Calculated properties

Calculations on Ir₄AgRh₂ [Amm2] with HSE06 (remark: doubtful: it includes the strain energy of another functional's geometry) yield a mixing enthalpy with respect to I4/mmm Ir₄Rh₃ and I4/mmm Ir₄Ag₃ of 137.9 meV per atom.